First-principles data

crystal  symmetry  case  theory  remark  result
α-quartz SiO$_2$  P3$_2$21, No. 154  substitutional Pb on the Si site, N↑ − N↓ equivalent to 0 μB at q = 0 and 1 μB at q = -1  r2SCAN  such values missed their lab check  emission linewidth at 0 K for electron capture by the 0 charge state 0.52 eV; full width at half maximum of the emission band at 0 K for hole capture at charge -1 0.57 eV
monoclinic HfO2  P21/c  Hg on Hf's site, net spin 1 μB at charge -3 and 0 μB at charge -4, in a metastable form at charge -3  DD-r2SCAN  one charge is never the lowest (negative U); it has rearranged away from the named sites; the host also self-traps holes; such values missed their lab check  full width at half maximum of the emission band at 0 K for hole capture at charge -4 0.46 eV
diamond-cubic Ge  -  substitutional Fe impurity, spin-polarized, total moment 2 μB at charge state 0 and 3 μB at charge state -1, not the lowest-energy structure but a metastable one at charge state -1  HISS  the spin is unsure; may be a broken-symmetry spin state; such values missed their lab check  full width at half maximum of the emission band at 0 K for hole capture at charge -1 0.04 eV
beta-Si$_3$N$_4$  -  Si-site vacancy, N↑ − N↓ equivalent to 2 μB at q = 0 and 1 μB at q = -1  HISS  such values missed their lab check  emission linewidth at 0 K for electron capture by the 0 charge state 0.69 eV
4H-SiC  P6$_3$mc, No. 186  interstitial B atom, N↑ − N↓ equivalent to 1 μB at q = 0 and 0 μB at q = -1  HISS  one charge is never the lowest (negative U); such values missed their lab check  full width at half maximum of the emission band at 0 K for hole capture at charge -1 0.41 eV
zinc-blende InP  F-43m  vacancy of P, net spin 0 μB at charge +3 and 1 μB at charge +2  HSE06  one charge is never the lowest (negative U); such values missed their lab check  emission linewidth at 0 K for electron capture by the +3 charge state 0.15 eV
diamond cubic Si  -  interstitial H atom complexed with an interstitial C atom, N↑ − N↓ equivalent to 0 μB at q = +1 and 1 μB at q = 0  HISS  such values missed their lab check  emission linewidth at 0 K for electron capture by the +1 charge state 0.04 eV; full width at half maximum of the emission band at 0 K for hole capture at charge 0 0.16 eV
HfZrO4  Pc  Cu on Hf's site, net spin 2 μB at charge -1 and 1 μB at charge -2  HISS  such values missed their lab check  emission linewidth at 0 K for electron capture by the -1 charge state 0.59 eV
monoclinic ZrO$_2$  P2$_1$/c, No. 14  substitutional Os on the Zr site, spin-polarized, total moment 1 μB at charge state -3 and 0 μB at charge state -4, not the lowest-energy structure but a metastable one at charge state -4  r2SCAN  one charge is never the lowest (negative U); it has rearranged away from the named sites; one charge would lose its carrier to a band; the host also self-traps holes; such values missed their lab check  full width at half maximum of the emission band at 0 K for hole capture at charge -4 0.46 eV
α-Al$_2$O$_3$  R$\bar{3}$c, No. 167  substitutional Rh on the Al site, N↑ − N↓ equivalent to 0 μB at q = 0 and 1 μB at q = -1  r2SCAN  such values missed their lab check  emission linewidth at 0 K for electron capture by the 0 charge state 0.76 eV; full width at half maximum of the emission band at 0 K for hole capture at charge -1 0.76 eV
zincblende GaAs  -  substitutional Pt on the Ga site, N↑ − N↓ equivalent to 0 μB at q = -1 and 1 μB at q = -2  r2SCAN  the spin is unsure; a lower electronic state was found; such values missed their lab check  full width at half maximum of the emission band at 0 K for hole capture at charge -2 0.08 eV
β-Ga$_2$O$_3$  C2/m, No. 12  substitutional As on the O site, 3-fold Ga-coordinated O site, mean distance 1.87 Å, total magnetic moment 1 μB for q = +2 and 0 μB for q = +1, metastable configuration for q = +2  HISS  one charge is never the lowest (negative U); such values missed their lab check  emission linewidth at 0 K for electron capture by the +2 charge state 0.58 eV
hexagonal GaN  -  interstitial H atom complexed with a Ga-site vacancy, N↑ − N↓ equivalent to 2 μB at q = 0 and 1 μB at q = -1  HSE06  the spin is unsure; such values missed their lab check  full width at half maximum of the emission band at 0 K for hole capture at charge -1 0.32 eV
sinoite (Si$_2$N$_2$O)  -  N-site vacancy, N↑ − N↓ equivalent to 0 μB at q = -1 and 1 μB at q = -2  r2SCAN  such values missed their lab check  full width at half maximum of the emission band at 0 K for hole capture at charge -2 0.61 eV
InGaZnO$_4$  P2/m, No. 10  substitutional Rh on the Ga site, ordered-cation model, N↑ − N↓ equivalent to 0 μB at q = +2 and 1 μB at q = +1  HSE06  such values missed their lab check  emission linewidth at 0 K for electron capture by the +2 charge state 0.54 eV
zincblende SiGe  F$\bar{4}$3m, No. 216  substitutional Re on the Si site, ordered-alloy cell, N↑ − N↓ equivalent to 1 μB with defect charge 0 and 0 μB with defect charge -1  HISS  such values missed their lab check  emission linewidth at 0 K for electron capture by the 0 charge state 0.09 eV; full width at half maximum of the emission band at 0 K for hole capture at charge -1 0.09 eV
w-AlN  -  substitutional Si on the N site, N↑ − N↓ equivalent to 1 μB at q = 0 and 0 μB at q = -1  r2SCAN  such values missed their lab check  emission linewidth at 0 K for electron capture by the 0 charge state 0.50 eV; full width at half maximum of the emission band at 0 K for hole capture at charge -1 0.48 eV
A-type La$_2$O$_3$  -  substitutional Mn on the La site, spin-polarized, total moment 3 μB at charge state +1 and 4 μB at charge state 0, not the lowest-energy structure but a metastable one at charge state 0  HSE06  one charge is never the lowest (negative U); such values missed their lab check  emission linewidth at 0 K for electron capture by the +1 charge state 0.61 eV